GaAs, defect pair of Ga-site Be and Ga-site Sn, charge state 0
functional: r2SCAN
remark: such values missed their lab check, which had only other elements; one k-point can split like atoms by about 0.3 eV
initial-state EB(defective) − EB(pristine) for Ga 2p, averaged over 2 atoms 4.4 Å from the defect center: -0.06 eV
initial-state EB(defective) − EB(pristine) for Ga 2p, averaged over 4 atoms 5.2 Å from the defect center: -0.08 eV
defect-induced change in the 2p binding energy of one gallium atom 5.9 Å from the center of the defect (initial-state model, relative to the perfect crystal): -0.10 eV
defect-induced change in the 2p binding energy of one gallium atom 6.1 Å from the center of the defect (initial-state model, relative to the perfect crystal): 0.11 eV